Computed values

NO⁺ + N + 2e⁻ channel in electron ionization of gaseous N2O, parent molecule: nitrous oxide by PBE0-D3(BJ)//ωB97X-D3(BJ) -> minimum energy thermochemically required for the reaction at 0 K 14.69 eV